| crystal | symmetry | system | method | result | lab value |
|---|---|---|---|---|---|
| HfNi3H | Pm-3m | - | r²SCAN | density 11.09 g/cm^3; E_hull (compound itself excluded from the hull) 180 meV atom⁻¹; cohesive energy of the solid 4.76 eV per atom; density of states at the Fermi energy 0.94 per eV per atom | - |
| orthorhombic SnPbS3 | Pnma, No. 62 | - | r2SCAN+rVV10 | density 5.96 g/cm^3; E_hull (compound itself excluded from the hull) -17 meV atom⁻¹; cohesive energy of the solid 3.76 eV per atom | density = 6.01 g/cm³ (orthorhombic, calculated from X-ray cell) |
| monoclinic CrBi2SbS6 | P21/m, No. 11 | - | r²SCAN | density 5.66 g/cm^3; E_hull (compound itself excluded from the hull) 21 meV atom⁻¹; cohesive energy of the solid 3.37 eV per atom | - |
| tetragonal Be2LiBO4 | I-4, No. 82 | - | r²SCAN | density 3.00 g/cm^3; E_hull (compound itself excluded from the hull) 90 meV atom⁻¹; cohesive energy of the solid 6.02 eV per atom | - |
| Mg2O | Fm-3m | - | r²SCAN | density 2.52 g/cm^3; cohesive energy of the solid 2.85 eV per atom; density of states at the Fermi energy 0.036 per eV per atom | - |
| trigonal NbNi2Si | P-3m1, No. 164 | - | r²SCAN | density 7.95 g/cm^3; E_hull (compound itself excluded from the hull) 87 meV atom⁻¹; cohesive energy of the solid 5.65 eV per atom; density of states at the Fermi energy 0.78 per eV per atom | - |
| BiScSe3 | Pnma | - | r2SCAN+rVV10 | density 6.15 g/cm^3; E_hull (compound itself excluded from the hull) 17 meV atom⁻¹; cohesive energy of the solid 4.16 eV per atom | - |
| orthorhombic TiZn4O5 | Cmc21, No. 36 | - | r2SCAN+U | density 5.60 g/cm^3; E_hull (compound itself excluded from the hull) 44 meV atom⁻¹; density of states at the Fermi energy 0.03 per eV per atom | - |
| trigonal Si2Sb2Te | P-3m1, No. 164 | treated as non-magnetic | r2SCAN+rVV10 | density 5.19 g/cm^3; cohesive energy of the solid 3.52 eV per atom; density of states at the Fermi energy 0.096 per eV per atom | - |
| monoclinic GeSbAsSe5 | P21, No. 4 | - | r2SCAN+rVV10 | density 5.15 g/cm^3; E_hull (compound itself excluded from the hull) 15 meV atom⁻¹; cohesive energy of the solid 3.16 eV per atom | - |
| tetragonal Bi3Sn2Cu | P4/mmm, No. 123 | - | r2SCAN+rVV10 | density 9.66 g/cm^3; E_hull (compound itself excluded from the hull) 267 meV atom⁻¹; cohesive energy of the solid 2.86 eV per atom; density of states at the Fermi energy 0.45 per eV per atom | - |
| rhombohedral LiFe2P3O12 | R-3, No. 148 | - | r2SCAN+U | density 3.11 g/cm^3 | - |
| orthorhombic Tc4WTaZr4C5 | Pma2, No. 28 | - | GGA-PBEsol | density 9.99 g/cm^3; E_hull (compound itself excluded from the hull) 54 meV atom⁻¹; density of states at the Fermi energy 0.41 per eV per atom | - |
| tetragonal LaSr2Si | I4/mmm, No. 139 | - | r²SCAN | density 3.66 g/cm^3; E_hull (compound itself excluded from the hull) 196 meV atom⁻¹; cohesive energy of the solid 3.27 eV per atom; density of states at the Fermi energy 0.76 per eV per atom | - |
| triclinic Ti2SrH6 | P-1, No. 2 | - | r2SCAN+rVV10 | density 3.32 g/cm^3; E_hull (compound itself excluded from the hull) 54 meV atom⁻¹; cohesive energy of the solid 3.42 eV per atom; density of states at the Fermi energy 0.22 per eV per atom | - |
| Be3Sb2P4 | I-4m2 | - | r2SCAN+rVV10 | density 3.85 g/cm^3; E_hull (compound itself excluded from the hull) 121 meV atom⁻¹; cohesive energy of the solid 3.66 eV per atom | - |